First-principles data

With r2SCAN+U, we obtain for Cr3 O8 Rb1 (space group C2/m) an effective hole mass parallel to b of 7.7 m₀ and a m_h* along a of 11 m₀.
Calculations on Ag1 F5 Sn1 (space group C2/c) with r2SCAN meta-GGA yield a hole mass 4° off the bc-plane normal of 8.4 m₀, an effective hole mass parallel to b of 18 m₀ and a m* of holes at 4° from the c-axis of 26 m₀.
Calculations on CsPaUO6 (space group Imma) with r2SCAN meta-GGA yield a m_h* along a of 4.2 m₀, an effective mass of holes in the c direction of 5.0 m₀ and an effective hole mass parallel to b of 5.5 m₀.
Calculations on MgZnSn2As4 (space group I-4) with r2SCAN+rVV10 yield a hole effective mass in the ab plane of 0.45 m₀ and an effective mass of holes in the c direction of 0.45 m₀.
Calculations on Cl6 In1 K2 Mn1 (space group P-1) with r2SCAN+U+rVV10 yield an effective hole mass at 12 degrees from the direction perpendicular to the a–c plane of 1.6 m₀ and a m_h* (6° from a) of 6.7 m₀.
With r2SCAN+U, we obtain for Co1 O8 Pb1 S2 (space group C2/m) an effective hole mass parallel to b of 3.8 m₀ and a m_h* along a of 4.0 m₀.
With r2SCAN meta-GGA, we obtain for K4 O4 Sn1 (space group P-1) a hole effective mass along a direction 15° from [110] of 8.3 m₀, a hole effective mass along a direction 21° from [1−10] of 12 m₀ and a m* of holes at 14° from the c-axis of 16 m₀.
With r2SCAN+U, we obtain for Ni1 O4 Se1 (space group C2/c) a m* of holes at 2° from the c-axis of 3.6 m₀, an effective hole mass parallel to b of 8.1 m₀ and a hole mass 2° off the bc-plane normal of 14 m₀.
With r2SCAN+rVV10, we obtain for C16H22O2 (space group P-1) a hole effective mass along a direction 12° from [10−1] of 35 m₀.
With r2SCAN+rVV10, we obtain for K3Tl3MgBr8 (space group R-3m) a hole effective mass in the ab plane of 2.1 m₀ and an effective mass of holes in the c direction of 0.56 m₀.
Calculations on Bi1 Cs3 F6 (space group P21/c) with r2SCAN meta-GGA yield an effective hole mass parallel to b of 3.6 m₀, a m_h* (2° from a) of 4.0 m₀ and a hole mass 2° off the ab-plane normal of 5.0 m₀.
Calculations on AcBiO4 (space group I41/a) with r2SCAN meta-GGA yield a hole effective mass in the ab plane of 8.2 m₀ and an effective mass of holes in the c direction of 5.5 m₀.
With r2SCAN meta-GGA, we obtain for Cu2 La1 O4 (space group I41/a) a hole effective mass in the ab plane of 30 m₀ and an effective mass of holes in the c direction of 6.7 m₀.
With r2SCAN+rVV10, we obtain for Ac1 Cs4 O4 (space group C2/m) an effective hole mass parallel to b of 2.2 m₀, a m_h* (6° from a) of 7.0 m₀ and a hole mass 6° off the ab-plane normal of 40 m₀.
Calculations on CsRbSr2As2 (space group P4mm) with r2SCAN+rVV10 yield a hole effective mass in the ab plane of 1.3 m₀ and an effective mass of holes in the c direction of 0.53 m₀.
With r2SCAN+U, we obtain for Ba2 Cu1 F14 Mo2 (space group C2/c) a hole mass 11° off the bc-plane normal of 48 m₀.
Calculations on As2 In1 K1 Li1 (space group C2/m) with r2SCAN+rVV10 yield an effective hole mass parallel to b of 0.11 m₀, a m* of holes at 11° from the c-axis of 0.60 m₀ and a hole mass 11° off the bc-plane normal of 7.0 m₀.
Calculations on C16H13NO4 (space group P-1) with r2SCAN+rVV10 yield a hole effective mass along a direction 11° from [1−1−1] of 3.4 m₀, a hole effective mass along a direction 15° from [01−1] of 19 m₀ and a hole effective mass along a direction 25° from [101] of 48 m₀.
With r2SCAN+rVV10, we obtain for C7H6AuCl3N2 (space group Cc) a m* of holes at 2° from the c-axis of 2.5 m₀, an effective hole mass parallel to b of 19 m₀ and a hole mass 2° off the bc-plane normal of 37 m₀.
Calculations on NaBaAgGeS4 (space group I-4) with r2SCAN meta-GGA yield a hole effective mass in the ab plane of 1.1 m₀ and an effective mass of holes in the c direction of 1.9 m₀.
With r2SCAN+U, we obtain for Cs2Fe(CO3)2 (space group C2/m) an effective hole mass parallel to b of 2.6 m₀.
Calculations on Cl6 Ho1 K2 Li1 (space group P21/c) with r2SCAN+rVV10 yield a hole mass 9° off the ab-plane normal of 5.0 m₀, a m_h* (9° from a) of 6.6 m₀ and an effective hole mass parallel to b of 7.0 m₀.
With r2SCAN meta-GGA, we obtain for Be1 S1 (space group P63mc) a hole effective mass in the ab plane of 1.1 m₀ and an effective mass of holes in the c direction of 1.5 m₀.
With r2SCAN+rVV10, we obtain for In1 S1 Se1 Y1 (space group P-6m2) a hole effective mass in the ab plane of 0.48 m₀ and an effective mass of holes in the c direction of 0.17 m₀.